Computed values

Crystal  Space group  Functional  Remark  Result  observed
Au2Ni4Mn2N  I4/mmm  DFT-LDA  not the ground state  net magnetization 0.86 μB/atom  -
1T-NbTe2  P-3m1  PBEsol+DMFT  -  calculated bandgap energy 0.00 eV  NbTe2 (phase not stated): band gap 0 eV (metallic, no gap)